La3AgSnS7 (space group P63), (11-20) surface, ending in half a plane of Ag2Sn2S2 over 2 S, from the bulk band edges
functional: HSE06
ionization potential: 6.09 eV